First-principles data

Q: What does DFT (r2SCAN) give for a free-standing 4.91 nm thick (110) film of cubic Mo [No. 229] (22 atomic layers thick, [1-1-1] transport at 300 K, states projected onto atom-centered spheres)?
A: The share of the ballistic conductance (layer 1 from the top) is 7.2 %, the share of the ballistic conductance (layer 2 from the top) is 3.9 %, the share of the ballistic conductance (layer 3 from the top) is 4.2 %, the share of the ballistic conductance (layer 4 from the top) is 4.2 %, the share of the ballistic conductance (layer 5 from the top) is 4.2 % and the share of the ballistic conductance (layer 6 from the top) is 4.3 %.

Q: What does DFT (r2SCAN) give for a free-standing 1.8 nm thick (111) film of RhAl [Pm-3m] (21 atomic layers, both faces Al-terminated, 300 K, current along [10-1], by projection on atomic spheres)?
A: The share of the ballistic conductance (layer 11 from the top, Al) is 0.5 %.

Task: estimate the DFT (r2SCAN) result for a free-standing 1.09 nm thick (112) film of tetragonal NbP [No. 109] (thickness: 10 atomic layers, non-equivalent faces, top termination: Nb, top-side adsorbate: O (ordered, 3.4 atoms/nm²), T = 300 K, J ∥ [1-10], projection: atomic spheres).
Answer: share of the ballistic conductance (on the adsorbed O) 1.4 %, share of the ballistic conductance (layer 1 from the top, Nb) 18.2 %, share of the ballistic conductance (layer 2 from the top, P) 1.5 %, share of the ballistic conductance (layer 3 from the top, Nb) 13.6 %, share of the ballistic conductance (layer 4 from the top, P) 0.8 % and share of the ballistic conductance (layer 5 from the top, Nb) 10.9 %

Q: What does DFT (r2SCAN) give for a free-standing 1.1 nm thick (100) film of cubic CoSi [No. 198] (from projections on atom-centered spheres, film 20 atomic layers thick, both surfaces ending in Co/Si and cut 0.87 Å above the next Co/Si layer, ordered adsorption of 5.2 Cl atoms per nm² on the upper one, current flow at 300 K along the in-plane <100> direction that conducts better) (remark: magnetic here, unlike the bulk, perhaps spuriously; functionals differ widely on its moments)?
A: The share of the ballistic conductance (on the adsorbed Cl) is 0.8 %, the share of the ballistic conductance (layer 1 from the top, Co) is 13.1 %, the share of the ballistic conductance (layer 2 from the top, Si) is 0.3 %, the share of the ballistic conductance (layer 3 from the top, Si) is 1.0 %, the share of the ballistic conductance (layer 4 from the top, Co) is 4.5 % and the share of the ballistic conductance (layer 5 from the top, Co) is 4.7 %.

Task: estimate the DFT (r2SCAN) result for a free-standing 1.28 nm thick (0001) film of hexagonal WC [No. 187] (conduction along [11-20] at 300 K, decomposed by atomic-sphere projection, ordered array of 6.8 hydrogen adatoms per nm² on the upper face of 9 atomic layers ending in tungsten on both sides).
Answer: share of the ballistic conductance (on the adsorbed H) 0.5 %, share of the ballistic conductance (layer 1 from the top, W) 32.8 %, share of the ballistic conductance (layer 2 from the top, C) 1.9 %, share of the ballistic conductance (layer 3 from the top, W) 13.5 %, share of the ballistic conductance (layer 4 from the top, C) 0.5 % and share of the ballistic conductance (layer 5 from the top, W) 11.4 %

Task: estimate the DFT (r2SCAN) result for a free-standing 2.94 nm thick (110) film of tetragonal MoSi2 [No. 139] (13-atomic-layer slab, ordered H adsorption on the top side at 5.6 × 10¹⁴ atoms/cm², conduction along [1-1-1] at 300 K, site-projected within atomic spheres).
Answer: share of the ballistic conductance (layer 12 from the top, Mo/Si) 6.2 % and share of the ballistic conductance (layer 13 from the top, Mo/Si) 27.1 %

Q: What does DFT (r2SCAN) give for a free-standing 4.1 nm thick (001) film of tetragonal TaAs [No. 109] (28-atomic-layer slab with different top and bottom surfaces, top terminated by Ta, at 300 K, in-plane transport along the better-conducting <100> direction, site-projected within atomic spheres) (remark: the relaxation wasn't fully converged; magnetic here, unlike the bulk, perhaps spuriously; its moments are unsure)?
A: The share of the ballistic conductance (layer 7 from the top, Ta) is 3.8 %, the share of the ballistic conductance (layer 8 from the top, As) is 0.5 %, the share of the ballistic conductance (layer 9 from the top, Ta) is 2.7 %, the share of the ballistic conductance (layer 10 from the top, As) is 0.5 %, the share of the ballistic conductance (layer 11 from the top, Ta) is 2.9 % and the share of the ballistic conductance (layer 12 from the top, As) is 0.4 %.

Q: What does DFT (r2SCAN) give for a free-standing 0.83 nm diameter [2-1-10] nanowire of hexagonal TaSi2 [No. 180] (periodic Ta6Si12 cell of 18 atoms, current parallel to the wire at 300 K, weighted by atomic-sphere projections) (remark: partly reconstructed from the ideal cut)?
A: The share of the ballistic conductance (on the undercoordinated atoms) is 94.0 %.

Q: What does DFT (r2SCAN) give for a free-standing 1.24 nm thick (010) film of orthorhombic TiSi2 [No. 70] (a<b<c axis convention, 18 atomic layers, both sides ending in Si with the cut 0.72 Å above the next Ti layer, ordered layer of adsorbed H (4.9 atoms/nm²) on the top surface, evaluated at 300 K for current along [100], by projection on atomic spheres)?
A: The share of the ballistic conductance (layer 6 from the top, Si) is 1.4 %, the share of the ballistic conductance (layer 7 from the top, Si) is 1.4 %, the share of the ballistic conductance (layer 8 from the top, Ti) is 11.7 %, the share of the ballistic conductance (layer 9 from the top, Si) is 1.3 %, the share of the ballistic conductance (layer 10 from the top, Si) is 1.3 % and the share of the ballistic conductance (layer 11 from the top, Ti) is 13.6 %.

Task: estimate the DFT (r2SCAN) result for a free-standing 2.27 nm thick (110) film of cubic RuSi [No. 221] (11 atomic layers thick, [001] transport at 300 K, states projected onto atom-centered spheres).
Answer: share of the ballistic conductance (layer 1 from the top, Ru/Si) 17.7 %, share of the ballistic conductance (layer 2 from the top, Ru/Si) 8.4 %, share of the ballistic conductance (layer 3 from the top, Ru/Si) 8.0 %, share of the ballistic conductance (layer 4 from the top, Ru/Si) 6.6 %, share of the ballistic conductance (layer 5 from the top, Ru/Si) 6.2 % and share of the ballistic conductance (layer 6 from the top, Ru/Si) 6.2 %

Q: What does DFT (r2SCAN) give for a free-standing 1.11 nm thick (110) film of TaC [Fm-3m] (7 atomic layers, 300 K, current along [1-10], by projection on atomic spheres)?
A: The share of the ballistic conductance (layer 1 from the top, Ta/C) is 20.6 %, the share of the ballistic conductance (layer 2 from the top, Ta/C) is 11.4 %, the share of the ballistic conductance (layer 3 from the top, Ta/C) is 9.9 % and the share of the ballistic conductance (layer 4 from the top, Ta/C) is 16.1 %.

Q: What does DFT (PBEsol) give for a free-standing 1 nm diameter [100] nanowire of Ni [Fm-3m] (26 atoms per repeat, 300 K, current along the wire, by projection on atomic spheres) (remark: a lower magnetic state may have been missed)?
A: The share of the ballistic conductance (on the undercoordinated atoms) is 74.0 %.

Q: What does DFT (r2SCAN) give for a free-standing 1.02 nm diameter [100] nanowire of orthorhombic TiSi [No. 62] (periodic Ti18Si18 cell of 36 atoms, current parallel to the wire at 300 K, weighted by atomic-sphere projections) (remark: magnetic here, unlike the bulk, perhaps spuriously; functionals differ widely on its moments)?
A: The share of the ballistic conductance (on the undercoordinated atoms) is 74.0 %.

Task: estimate the DFT (r2SCAN) result for a free-standing 1.14 nm diameter [110] nanowire of cubic Al2Pt [No. 225] (periodic Al16Pt9 cell of 25 atoms, current parallel to the wire at 300 K, weighted by atomic-sphere projections).
Answer: share of the ballistic conductance (on the undercoordinated atoms) 81.0 %

Q: What does DFT (r2SCAN) give for a free-standing 1.07 nm thick (100) film of cubic Cu [No. 225] (6-atomic-layer slab, ordered Cl adsorption on the top side at 7.8 × 10¹⁴ atoms/cm², conduction along [011] at 300 K, site-projected within atomic spheres)?
A: The share of the ballistic conductance (layer 6 from the top) is 15.6 %.

Q: What does DFT (r2SCAN) give for a free-standing 1.26 nm thick (001) film of orthorhombic IrSi [No. 62] (16 atomic planes, both surfaces ending in Si 0.89 Å above the adjacent Ir plane as cut, current in the [010] direction at 300 K, from atomic-sphere projections)?
A: The share of the ballistic conductance (layer 1 from the top, Si) is 2.8 %, the share of the ballistic conductance (layer 2 from the top, Ir) is 9.1 %, the share of the ballistic conductance (layer 3 from the top, Ir) is 16.6 %, the share of the ballistic conductance (layer 4 from the top, Si) is 1.4 %, the share of the ballistic conductance (layer 5 from the top, Si) is 1.1 % and the share of the ballistic conductance (layer 6 from the top, Ir) is 9.2 %.

Task: estimate the DFT (r2SCAN) result for a free-standing 3.09 nm thick (101) film of tetragonal Al3Os2 [No. 139] (51 atomic planes thick, aluminum outermost on each side, initially 0.59 Å from the aluminum plane beneath, conduction along [010] at 300 K, decomposed by atomic-sphere weights) (remark: magnetic here, unlike the bulk, perhaps spuriously; functionals differ widely on its moments).
Answer: share of the ballistic conductance (layer 19 from the top, Os) 4.7 %, share of the ballistic conductance (layer 20 from the top, Al) 0.4 %, share of the ballistic conductance (layer 21 from the top, Al) 0.2 %, share of the ballistic conductance (layer 22 from the top, Al) 0.4 %, share of the ballistic conductance (layer 23 from the top, Os) 4.9 % and share of the ballistic conductance (layer 24 from the top, Os) 4.8 %

Q: What does DFT (r2SCAN) give for a free-standing 0.33 nm thick (101) film of Pt2Si [I4/mmm] (3 atomic layers, both faces Pt-terminated and cut 0.82 Å above the next Si layer, 300 K, current along [010], by projection on atomic spheres)?
A: The share of the ballistic conductance (layer 1 from the top, Pt) is 43.3 % and the share of the ballistic conductance (layer 2 from the top, Si) is 13.3 %.